{"formula": "α-cristobalite SiO2(101) with 4.9 single silanols per nm²", "case": "reaction O-H* + O-WF5* → (O)2WF4* + HF (later ligand exchange; following O-H* + WF6 → O-WF5* + HF; the grafted W is bonded to one O of the surface), 1.63 nm² cell", "xc": "transition-state theory on rev-vdW-DF2//r²SCAN+rVV10", "remark": "r2SCAN+rVV10 missed its lab check on barriers", "log10 k (k in s⁻¹) at 100 °C": -6.1, "log10 k (k in s⁻¹) at 200 °C": -2.4, "log10 k (k in s⁻¹) at 300 °C": 0.0, "log10 k (k in s⁻¹) at 400 °C": 1.7}